DFT results

1. willemite-II silicon nitride: PBE+D3(BJ) (remark: doubtful: it includes the strain energy of another functional's geometry) energy of formation -1.13 eV per atom [experimental value: Si3N4 (β, P63): formation enthalpy = -852 kJ/mol]
2. CsCl-type ruthenium aluminide, biaxially strained by +3% in the (001) plane: PBEsol lowest optical phonon at the zone centre (negative if imaginary) 294.3 cm⁻¹